Al (100) on a BaZnOS (010) substrate / r2SCAN+rVV10 with HSE06 band edges (remark: this method failed a lab check: a barrier's change between two metals on one substrate) / n-type Schottky barrier: 0.485 eV / p-type Schottky barrier: 2.89 eV
MoB2 (10-14) on a RbHoS2 (10-14) substrate / r2SCAN+rVV10 with HSE06 band edges (remark: this method failed a lab check: a barrier's change between two metals on one substrate; 4f levels left out) / n-type Schottky barrier: 1.18 eV / p-type Schottky barrier: 1.98 eV
InAs (110)/Lu interface / r2SCAN with HSE06 band edges (remark: this method failed a lab check: a barrier's change between two contacts on one III–V crystal; this method failed a lab check: a barrier's change between two nitrides or other such compounds on Si or Ge) / n-type Schottky barrier: -0.392 eV / p-type Schottky barrier: 0.641 eV
Co (0001)/SnSe monolayer junction / r2SCAN+rVV10 with HSE06 band edges (remark: the sheet didn't stay whole; this method failed a lab check: a barrier's change between two contacts, against spectra) / n-type Schottky barrier: 0.702 eV / p-type Schottky barrier: 0.843 eV
TiAl on InGaP2(110) / r2SCAN with HSE06 band edges (remark: this method failed a lab check: a barrier's change between two contacts on one III–V crystal; this method failed a lab check: a barrier's change between two nitrides or other such compounds on Si or Ge) / n-type Schottky barrier: 0.497 eV / p-type Schottky barrier: 1.24 eV
Pm-3n V3Sn(100) on P41212 SiO2(001) / r2SCAN+rVV10 with HSE06 band edges (remark: this method failed a lab check: a barrier's change between two metals on one substrate) / n-type Schottky barrier: 2.74 eV / p-type Schottky barrier: 4.82 eV
Ti3Al (0001) on a BaZrN2 (001) substrate / r2SCAN+rVV10 with HSE06 band edges (remark: this method failed a lab check: a barrier's change between two metals on one substrate) / n-type Schottky barrier: 0.102 eV / p-type Schottky barrier: 1.88 eV
Al (111) on a PbF2 (111) substrate / r2SCAN+rVV10 with HSE06 band edges (remark: this method failed a lab check: a barrier's change between two metals on one substrate) / n-type Schottky barrier: 1.43 eV / p-type Schottky barrier: 4.00 eV
Im-3m Fe(110) on P3121 Te(10-10) / r2SCAN+rVV10 with HSE06 band edges (remark: this method failed a lab check: a barrier's change between two metals on one substrate) / n-type Schottky barrier: 0.303 eV / p-type Schottky barrier: 0.108 eV
Nb4N5 (100) on an Ag3PS4 (100) substrate / r2SCAN+rVV10 with HSE06 band edges (remark: this method failed a lab check: a barrier's change between two metals on one substrate) / n-type Schottky barrier: 1.15 eV / p-type Schottky barrier: 1.14 eV
Al (111) on a CaMnO3 (100) substrate / r2SCAN+rVV10 with HSE06 band edges (remark: this method failed a lab check: a barrier's change between two metals on one substrate) / n-type Schottky barrier: -0.457 eV / p-type Schottky barrier: 2.37 eV
ZrGe2 on CdS(0001) / r2SCAN with HSE06 band edges (remark: this method failed a lab check: a barrier's change between two contacts on one III–V crystal; this method failed a lab check: a barrier's change between two nitrides or other such compounds on Si or Ge) / n-type Schottky barrier: -0.381 eV / p-type Schottky barrier: 2.54 eV
Cu (111) on a SrCaGe (100) substrate / r2SCAN+rVV10 with HSE06 band edges (remark: this method failed a lab check: a barrier's change between two metals on one substrate) / n-type Schottky barrier: 0.637 eV / p-type Schottky barrier: 0.219 eV
TaO2 (100) on a Ba2ZnO3 (010) substrate / r2SCAN+rVV10 with HSE06 band edges (remark: this method failed a lab check: a barrier's change between two metals on one substrate) / n-type Schottky barrier: 3.65 eV / p-type Schottky barrier: 0.819 eV
bcc W (110) on a Ba4Sb2O (001) substrate, coincidence cell 2 / r2SCAN+rVV10 with HSE06 band edges (remark: this method failed a lab check: a barrier's change between two metals on one substrate) / n-type Schottky barrier: -0.115 eV / p-type Schottky barrier: 1.07 eV
Cu (100) on a Ca3V2O8 (11-2) substrate / r2SCAN+rVV10 with HSE06 band edges (remark: this method failed a lab check: a barrier's change between two metals on one substrate) / n-type Schottky barrier: 0.752 eV / p-type Schottky barrier: 4.25 eV
amorphous Hf0.8Zr0.2O2/4H-SiC interface / r2SCAN with hybrid band edges (remark: a learned potential made the glass; this method failed a lab check: barrier for electrons) / electron barrier height: 0.917 eV
TiSe (10-10) on an YPtSb (110) substrate / r2SCAN+rVV10 with HSE06 band edges (remark: this method failed a lab check: a barrier's change between two metals on one substrate) / n-type Schottky barrier: 0.715 eV / p-type Schottky barrier: -0.0724 eV
LuIr2 (111) on a rhombohedral InSe (0001) substrate / r2SCAN+rVV10 with HSE06 band edges (remark: this method failed a lab check: a barrier's change between two metals on one substrate) / n-type Schottky barrier: 0.561 eV / p-type Schottky barrier: 0.562 eV
NiAl (110) on an In2O3 (110) substrate / r2SCAN+rVV10 with HSE06 band edges (remark: this method failed a lab check: a barrier's change between two metals on one substrate) / n-type Schottky barrier: -0.468 eV / p-type Schottky barrier: 3.07 eV
CdTe (110)/Ho interface / r2SCAN with HSE06 band edges (remark: this method failed a lab check: a barrier's change between two contacts on one III–V crystal; this method failed a lab check: a barrier's change between two nitrides or other such compounds on Si or Ge; 4f levels left out) / n-type Schottky barrier: -0.174 eV / p-type Schottky barrier: 1.42 eV
Fm-3m Ir(111) on R-3 CaSnO3(0001) / r2SCAN+rVV10 with HSE06 band edges (remark: this method failed a lab check: a barrier's change between two metals on one substrate) / n-type Schottky barrier: 2.90 eV / p-type Schottky barrier: 1.90 eV
Fm-3m Ag(111) on I4/m Ba2CaWO6(101), fit 3 / r2SCAN+rVV10 with HSE06 band edges (remark: this method failed a lab check: a barrier's change between two metals on one substrate) / n-type Schottky barrier: 1.90 eV / p-type Schottky barrier: 2.34 eV
NiAl (110) on a monoclinic Al2O3 (100) substrate / r2SCAN+rVV10 with HSE06 band edges (remark: this method failed a lab check: a barrier's change between two metals on one substrate) / n-type Schottky barrier: 2.49 eV / p-type Schottky barrier: 4.15 eV